Computed values

With GGA-PBEsol, we obtain for a surface Si vacancy on Si-terminated TaSi$_{2}$(10$\bar{1}$0) (C40 structure) (top atoms shifted to the lowest form found in the cut's own cell) (remark: the same calculation in r2SCAN missed its lab check on pure metals' adatoms; a lower form of the defect may exist; this form of the face wouldn't be stable in equilibrium) a migration barrier (along [010]) of 1.14 eV and a migration barrier (across [010]) of 2.25 eV.